Simulation summary

According to r²SCAN+rVV10, tetragonal (P42/nmc) HfO2 with N on 3.12% of the anion sites and H on 3.12% of the anion sites (stress-free, Hf32O60N2H2 cell) has a mean Bader charge of Hf of 2.72 e, a mean Bader charge of O of -1.37 e, a mean Bader charge of H of -0.62 e and a mean Bader charge of N of -1.77 e.

According to r²SCAN+rVV10, monoclinic (P21/c) Hf0.5Zr0.5O2 with Se on 1.56% of the anion sites (stress-free, one quasi-random Hf16Zr16O63Se cell) has a mean Bader charge of Hf of 2.71 e, a mean Bader charge of Zr of 2.68 e, a mean Bader charge of O of -1.35 e and a mean Bader charge of Se of -1.04 e.

According to r²SCAN+rVV10, Hf0.5Zr0.5O2 in the centrosymmetric, antipolar orthorhombic Pbca structure (lattice-matched to the polar phase's (011) plane under -2% biaxial strain, own minimum-energy orientation, cation disorder from a single Hf16Zr16O64 SQS) has a mean Bader charge of Hf of 2.73 e, a mean Bader charge of Zr of 2.69 e and a mean Bader charge of O of -1.35 e.

At the r²SCAN+rVV10 level, monoclinic P21/c Hf0.5Zr0.5O2 with 6.25% La substitution on the cation sublattice and, on the O sublattice, 1.56% charge-compensating plus 3.12% uncompensated vacancies (relaxed lattice parameters and positions (zero stress), one Hf15Zr15La2O61 SQS, no configurational averaging) shows a mean Bader charge of Hf of 2.65 e and a mean Bader charge of O of -1.35 e.